{"formula": "CoNiSi4(001) surface", "sg": "C2/m, monoclinic", "case": "6.4 Å thick", "xc": "r2SCAN", "average DOS within approximately ±0.2 eV of the Fermi level [states/eV per atom]": 0.380}
{"formula": "TiVNb2O8", "sg": "C222", "xc": "PBE", "volume [A^3/atom]": 12.5}
{"formula": "TeSe11", "sg": "C2, monoclinic", "xc": "PBE+D3(BJ)", "volume [A^3/atom]": 25.0}
{"formula": "molybdenum mononitride", "sg": "P6_3/mmc, hexagonal", "case": "point defect Sb_Mo (site 2 of 2), doped with 6.25% antimony", "xc": "revPBE", "average DOS within approximately ±0.4 eV of the Fermi level [states/eV per atom]": 0.436}